Simulation summary

| Compound | Space group | Method | Remark | Result |
|---|---|---|---|---|
| TaIr | Pnma | PET-OMat-S (machine-learned potential) | - | ΔEf -0.60 eV per atom |
| Cs4Cu3Ag | Pmm2 | PET-OMat-S (machine-learned potential) | without LO-TO splitting | highest phonon wavenumber at q = 0 (without LO–TO splitting) 182 cm⁻¹ |
| V2Ru3Cu | P4/mmm | OFR2 | - | ΔEf -0.19 eV per atom |
| Fe2CuPt | P4/mmm | RPA@PBEsol | doubtful: it includes the strain energy of another functional's geometry | mixing enthalpy with respect to Pm-3m Fe3Pt and Pm-3m Cu3Pt -14.84 meV/atom |